Calculated properties

compound  case  method  remark  result
bare W(110) slab  reaction WF6 → WF5* + F* at a full inhibitor layer of acetylacetone (enol) (bound by Hacac → C5H7O2* + ½ H2; 2.7 per nm²), in-plane cell area 1.48 nm²  optB88-vdW//r2SCAN+rVV10  not checked against measurements; the inhibitors move aside, over an unknown barrier; the top may be a constrained point on the way into the layer  transition-state energy relative to the separated reactants 0.81 eV; ETS(inhibited) − ETS(uninhibited), each at its best site 2.46 eV
a-HfO2 with a surface OH coverage of 6.7 per nm²  reaction O-[C2H6ClSi]* + HfCl4 → O-HfCl3* + [C2H6ClSi]Cl at a full inhibitor layer of dichlorodimethylsilane (bound by SiMe2Cl2 + H* → SiC2H6Cl* + HCl; 3.3 per nm²), in-plane cell area 1.19 nm²  ωB97M-V//r2SCAN+rVV10  not checked against measurements; from a constrained structure, not a true saddle; one patch of a glass that a learned potential made  transition-state energy relative to the separated reactants 1.52 eV; Ea from the adsorbed state 2.33 eV
bare Cu(111)  reaction HfCl4 → HfCl3* + Cl* at a full inhibitor layer of thiophene (bound by thiophene → C4H3S* + ½ H2; 4.7 per nm²), 1.48 nm² cell  rev-vdW-DF2//r2SCAN+rVV10  not checked against measurements; the inhibitors move aside, over an unknown barrier  transition-state energy relative to the separated reactants 0.93 eV; Ea from the adsorbed state 1.27 eV; ETS(inhibited) − ETS(uninhibited), each at its best site 1.57 eV; ΔE_rxn (separated reactants → adsorbed products) 0.89 eV
bare Ru(10-10)  reaction HfCl4 → HfCl3* + Cl* at a full inhibitor layer of (dimethylamino)trimethylsilane (bound by SiMe3(NMe2) → SiC5H14N* + ½ H2; 2.2 per nm²), 0.92 nm² cell  r2SCAN+rVV10  not checked against measurements; r2SCAN+rVV10's magnetism here may be an artefact; the top may be a constrained point on the way into the layer  transition-state energy relative to the separated reactants -0.51 eV; ETS(inhibited) − ETS(uninhibited), each at its best site 3.58 eV
dried a-SiO2 with strained, exposed Si sites and 1.4 free OH/nm²  reaction [C6H5N]H* + Hf(NMe2)4 → [C6H5N]Hf(NMe2)3* + HNMe2 (Hf(NMe2)4 = tetrakis(dimethylamido)hafnium) at a full inhibitor layer of aniline (bound by aniline → C6H6N* + H*; 1.4 per nm²), in-plane cell area 1.45 nm²  HSE06-D3(BJ)//r2SCAN+rVV10  not checked against measurements; a higher saddle may lie on the way; an unconfirmed saddle; one patch of a glass that a learned potential made; the slab has a lower form  transition-state energy relative to the separated reactants -0.39 eV; Ea from the adsorbed state 1.44 eV
clean TiN(100) surface  reaction LaCp3 → La(C5H5)2* + C5H5* (LaCp3 = tris(cyclopentadienyl)lanthanum) at a full inhibitor layer of aniline (bound by aniline → C6H6N* + ½ H2; 4.5 per nm²), less one molecule per cell,, in-plane cell area 1.78 nm²  rev-vdW-DF2//r2SCAN+rVV10  not checked against measurements; from a constrained structure, not a true saddle; its electronic state is in doubt; the inhibitors move aside, over an unknown barrier  transition-state energy relative to the separated reactants 4.66 eV; Ea from the adsorbed state 5.51 eV; ETS(inhibited) − ETS(uninhibited), each at its best site 5.19 eV